DFT results

Within PBE+U, orthorhombic Fe2SnBi3O8 [Ama2, #40] is found to have an energy of formation of -1.60 eV per atom.
orthorhombic NiIn4 [Ccce, #68] (ε_biax = -1% in the (001) plane) was studied in GGA-PBEsol, where its density of states within about 0.4 eV of the Fermi level equals 0.483 states/eV per atom, its energy relative to the unstrained cell equals 2.038 meV/atom and its mean in-plane stress, positive in tension equals -1.227 GPa.